Simulation summary

* YZn4Ga2 [Cmmm]: r²SCAN cell volume per atom 16.9 Å³ per atom
* LaSc2Ni [P4/mmm]: r²SCAN cell volume per atom 22.9 Å³ per atom
* LuIrSn [P-62m]: PBEsol cell volume per atom 19.8 Å³ per atom
* Ba3FeTa2O9 [P-3m1]: PBEsol cell volume per atom 13.4 Å³ per atom
* Zr2B [C2/m]: mBEEF cell volume per atom 16.7 Å³ per atom
* HfSn2PtSe8 [Cm]: PET-OMAD-S+D3(BJ) (machine-learned potential) cell volume per atom 22.4 Å³ per atom
* TiMoWO9 [P4mm]: r²SCAN cell volume per atom 14.1 Å³ per atom
* BeZn4Se3Te2 [Imm2]: PET-OMAD-S+D3(BJ) (machine-learned potential) cell volume per atom 22.6 Å³ per atom
* TaWB [P4/mbm]: r²SCAN cell volume per atom 12.9 Å³ per atom
* Rh3NiB2 [C2/m]: r²SCAN+rVV10 cell volume per atom 11.2 Å³ per atom
* TiIn2 [Cmmm]: SevenNet-0 (machine-learned potential) cell volume per atom 20.8 Å³ per atom
* Nb2S5 [C2/c]: PET-OMAD-S (machine-learned potential) cell volume per atom 20.4 Å³ per atom